Simulation summary

With r2SCAN+rVV10, we obtain for the reaction Ru(acac)2(CO)* + H2 → RuH(acac)(CO)* + Hacac on amorphous TiO2 with 4.1 OH per nm², carrying the product of Ru(acac)2(CO)2 → Ru(acac)2(CO)* + CO (1.46 nm² cell) (remark: not checked against measurements; one patch of a glass that a learned potential made) an activation barrier (from the adsorbed state) of 0.88 eV, a transition-state energy (relative to the separated reactants) of 0.79 eV, a reaction energy (from the separated reactants to the adsorbed products) of 0.75 eV, a reaction energy (from the separated reactants to the separated products) of 1.32 eV and a desorption energy of the gaseous product of 0.56 eV.

With transition-state theory on optB88-vdW//r2SCAN+rVV10, we obtain for tricarbonyl(trimethylenemethane)ruthenium adsorbed on a full inhibitor layer of 1-octanethiol (bound by OctSH → C8H17S* + ½ H2; 5.7 per nm²) on bare Ru(0001) (1.57 nm² cell, gas at 10 Pa) (remark: not checked against measurements; with estimated vibrations) a log10 of the equilibrium fractional coverage by the intact molecule, ignoring reactions (250 °C) of -10.4.